First-principles data

With r²SCAN, we obtain for PbRhZrLi [F-43m, No. 216] a mean lattice thermal conductivity at 300 K of 7.892 W/(m K) and a mean lattice thermal conductivity at 300 K with a single isotope of each element of 8.063 W/(m K).